First-principles data

crystal	symmetry	functional	highest thickness-shear piezoelectric coupling K² [%]	maximum e31,f [C m⁻²]	highest figure of merit for piezoelectric energy harvesting [GPa]
BaIn2Te4	I422	r²SCAN+rVV10 and r²SCAN	0.2	0.12	0.16
Sr2NbWN5	Cmc21	r²SCAN	1.0	0.75	5.4
Co3O8V2	Cmc21	r²SCAN+U and HSE06	0.1	0.10	0.1
orthorhombic CrF6Li3	-	r²SCAN+U and HSE06	0.9	0.16	0.4
Al2CaO6Si	C2	r²SCAN	0.3	0.18	0.43
F4Pd	Fdd2	r²SCAN	1.4	0.10	0.3
Cu3S3SeV	R3m	r²SCAN	0.9	0.15	0.36
Bi2GaMnO6	P1	r²SCAN+U and HSE06	37.6	3.13	23.7
In2Se6Zn3	R3	r²SCAN+rVV10 and r²SCAN	1.1	0.23	0.58
Pb3Zr2TiO9	Cm	r²SCAN	58.9	6.91	57.2
Nb3O24P6Y	R3	r²SCAN	0.2	0.16	0.27
Zn2Mo3O8	P63mc	r²SCAN+U	0.2	0.17	0.4